Computed values

- Na8Tl2ClF7Br2 (Pm): DFT-PBEsol density 4.328 g/cm³, mean distance to the nearest neighbour 2.447 Å, lattice constant a 6.206 Å, lattice constant b 3.596 Å, lattice constant c 16.00 Å, β of the conventional cell 98.31 °
- TaN (P-62m), (10-10) surface, 6.0 Å film: DFT-PBE work function 3.70 eV; vs expt.: TaN (phase not stated): work function 4.3 eV (film, approximate, gate metal)